DFT results

Calculations on Al-site Na (NaAl) in ordered In0.5Al0.5P [P-4m2, #115] with r2SCAN with HSE06 band edges + a polaron self-interaction correction (remark: such peaks were too low in GaN) yield a PL peak position for radiative electron capture by the -1 charge state of 1.08 eV.